Crystal; Case; Theory; Largest N-Si-O angle [degrees]
gaseous Si(NMe2)3(OiPr)⁺; doublet, cation of: tris(dimethylamino)(isopropoxy)silane; ωB97X-D3(BJ); 120